Simulation summary

With RPBE, we obtain for grain-boundary diffusion of Ti along the (11-23)[1-100] symmetric tilt boundary of hcp Ru (remark: the same calculation in r2SCAN missed its lab check; may depend on the cell's width) a diffusion barrier of the Ti interstitial or interstitialcy along [11-2-2] of 0.89 eV.